First-principles data

We ran HSE06 on rhombohedral HfNF (R3̄m) and found that its calculated energy gap is 3.64 eV.
We ran mBJ on cubic thallium potassium gallium fluoride (Tl₂KGaF₆) (Fm3̄m) and found that its calculated energy gap is 6.25 eV.
When tetragonal Mg₂SSe (P4̄m2) is calculated with HSE06, the calculated energy gap is 1.56 eV.
When In2Al3P2Sb3 (R3m) (at 1 GPa) is calculated with AM05, the calculated energy gap is 0.00 eV.
When Ti2SSe3 (Pm) (-3% uniaxial strain along [100]) is calculated with HSE06+D3(BJ), the calculated energy gap is 0.00 eV.
We ran HISS on cubic MgZrF₆ and found that its calculated energy gap is 10.34 eV.
When tetragonal Rb₂TeBr₄ (I4/mmm) (keeping the Rb₂SeBr₄ lattice) is calculated with HSE06, the calculated energy gap is 2.78 eV.
We ran r2SCAN+SOC on orthorhombic intermetallic Mo₂RhCo (Pmmm) (+3.6% strain along the [001] axis, no transverse cell relaxation) and found that its calculated energy gap is 0.00 eV.
When AlTe (R-3m) is calculated with LDA, the calculated energy gap is 0.65 eV.
When K2H2S (C2/c) is calculated with HSE06, the calculated energy gap is 4.78 eV.
We ran r2SCAN-L on Au2ZnGeS4 (I-42m) and found that its calculated energy gap is 0.00 eV.
When orthorhombic hafnium titanium sulfide (HfTiS₄) (Pmn2₁) is calculated with B3LYP, the calculated energy gap is 1.59 eV.
We ran LDA on orthorhombic intermetallic Y₂InGa (Amm2) and found that its calculated energy gap is 0.00 eV.
We ran CAM-B3LYP on SrAl4O7 (C2/c) (+2% biaxial strain in the (001) plane) and found that its calculated energy gap is 8.59 eV. In experiments on SrAl4O7 (C2/c), the optical gap is 5.11 eV (powder, doped with 15% Dy3+, combustion synthesis, UV absorption).
When tetragonal hafnium nickel silicide (HfNiSi) (I4/mmm) is calculated with HSE06, the calculated energy gap is 0.00 eV.
We ran HISS on rhombohedral lithium tantalum sulfide (LiTaS₃) (R3c) and found that its calculated energy gap is 1.92 eV.